crystal  symmetry  system  theory  remark  result
diffusion of subsurface N toward the Cu(111) surface  -  absorbed N (up to 2.15 Å deep) to adsorbed, each in its lowest-energy site, 2.0 atoms/nm²  BEEF-vdW + harmonic transition-state theory on rescaled rev-vdW-DF2 geometries and vibrations  -  base-10 logarithm of the rate constant in s⁻¹ at 200 °C 10.3; base-10 logarithm of the rate constant in s⁻¹ at 300 °C 10.7; base-10 logarithm of the rate constant in s⁻¹ at 400 °C 11.1
MeSH adsorbed on W(110), with half a layer of O in threefold hollows (2×1)  -  adsorbed as the whole molecule, 0.88 per square nanometre  r2SCAN+rVV10  at best metastable, as a reacted form is lower in r2SCAN+rVV10  net Bader charge of the adsorbate 0.01 e; work function change upon adsorption -1.03 eV
[HfF2(OH)4]2− in water  -  octahedral structure, 2S + 1 = 1  B3LYP-D4/C-PCM with no outer waters  -  maximum harmonic frequency ω_max 3841 1/cm
titanium nitride  #225  (375) face, unreconstructed, vicinal to N-ended (111), second lowest-energy edge termination in PBEsol at midway chemical potentials, whose least coordinated atom is N with 2 neighbours, stoichiometric  r2SCAN+rVV10 on rescaled PBEsol geometries  not checked against measurements; a single point with large forces left, so relaxing it would change the energy; may include a rearrangement that the flat terrace's cell can't make  specific surface energy (chemical potentials midway between the pure elements' limits) 3.79 J m-2
germanium  -  interstitial hydrogen next to the vacancy, spin state with total moment 0 μB for defect charge -1 and 1 μB for defect charge -2  DD-r2SCAN  the spin is unsure; depends on the cell's size; such values missed their lab check  E_rel (q = -1, from the q = -2 geometry) 0.03 eV; Huang–Rhys factor for lattice relaxation after the charge-state change -2 → -1, evaluated in charge state -1 2.4; effective mode energy in charge state -1, one-dimensional -1/-2 configuration coordinate 11 meV; E_rel (q = -2, from the q = -1 geometry) 0.03 eV; Huang–Rhys factor for lattice relaxation after the charge-state change -1 → -2, evaluated in charge state -2 2.7; effective mode energy in charge state -2, one-dimensional -1/-2 configuration coordinate 12 meV
boron–carbon neutral-atom pair in isolation  -  lowest-energy state found, separate α and β spatial orbitals  scalar-relativistic r2SCAN  -  ⟨S²⟩ value at R = 0.6 Å 0.76; ⟨S²⟩ value at R = 0.7 Å 0.77; ⟨S²⟩ value at R = 0.8 Å 0.77; ⟨S²⟩ value at R = 0.9 Å 0.76; ⟨S²⟩ value at R = 1 Å 3.76; ⟨S²⟩ value at R = 1.1 Å 3.76
bare RuAl(110)  -  C atom (bonded to 3 H and N; one of 6 alike) of intact adsorbed Ta(NMe2)5, coverage 1.00 per nm²  PBEsol ΔSCF on r2SCAN+rVV10 geometries  not checked against measurements; at best metastable, as a reacted form is lower  shift in carbon 1s binding energy from that of carbon bonded to 3 H and N in gaseous pentakis(dimethylamino)tantalum, after addition of the adsorbate-free surface's work function -0.35 eV
gaseous CrF2⁻  -  anion of: chromium difluoride  ωB97M-V//ωB97X-D3(BJ)  -  ground-state spin multiplicity (2S + 1) 6
vacancy-compensated Lu-doped Hf0.5Zr0.5O2 (monoclinic, P21/c) with 6.25% Lu on cation sites and 1.56% vacancies on O sites  -  -2% biaxial strain relative to the polar phase's (001) plane, lowest-energy orientation for this phase, one Hf15Zr15Lu2O63 SQS cell  LDA  not checked against measurements  pseudocubic lattice parameter, shortest axis 4.907 Å; second-longest pseudocubic lattice parameter 5.097 Å; longest edge of the pseudocubic cell 5.323 Å
the reaction Pt(CH3)2(cod)(g) + 1/3 Si3H8(g) → PtSi(s) + 5 C2H2(g) + 16/3 H2(g)  -  cod: 1,5-cyclooctadiene  rev-vdW-DF2  this method missed its lab check, putting depositions too far uphill  electronic energy of reaction 11.04 eV; Gibbs free energy change at 200 °C for gaseous reactants and products each at 1 bar 3.53 eV; Gibbs free energy change at 300 °C for gaseous reactants and products each at 1 bar 2.24 eV; Gibbs free energy change at 400 °C for gaseous reactants and products each at 1 bar 0.93 eV
complexation of aqueous [WO2(C3H3O4)(OH)(H2O)] by C3H4O4 to form [WO2(C3H3O4)2(H2O)] with loss of H2O  -  ligand, in any protonation state: malonate  r2SCAN-D4/SMD//B3LYP-D4 with no outer waters  not checked against measurements, and ωB97M-V/SMD's mean absolute error on binding constants is 8.1 log units  log K at 25 °C -4.0
cleavage of the SnI–Br bond in gas-phase SnBrI  -  -  CCSD(T)//ωB97X-D3(BJ)  not checked against measurements  BDE at 0 K 3.23 eV